* Sr6PdPt2 in P-31m: DFT (r2SCAN) nearest-neighbour bond length d(Sr–Pt) 3.01 Å, nearest-neighbour bond length d(Sr–Pd) 3.10 Å
* Ca2PtSn3 in Fmmm: DFT (r2SCAN) calculated VBM–CBM gap 0.00 eV
* LiCdPO4 in Pna21: DFT (r2SCAN) G-modulus 35.2 GPa, Young modulus 91.7 GPa, Poisson coefficient 0.30, ρ_calc 4.39 g/cm³, bulk modulus −V(∂P/∂V) 76.9 GPa, elastic anisotropy index Aᵁ 0.22
* Ba4SrAu2 in Ima2: DFT (r2SCAN) mean atomic volume 48.7 Å3/atom